Computed values

Q: What does Ziman's formula (on r2SCAN's electron-phonon coupling, with PBEsol's spin-orbit correction) give for HfZrC2 (R-3m, No. 166) (spin-orbit: if heavy)?
A: The rise of the phonon-limited resistivity with temperature at 300 K is 0.508 % per K.

Task: estimate the r²SCAN result for TiNb3Zn (I4mm, No. 107).
Answer: net magnetic moment 0.0 μB/atom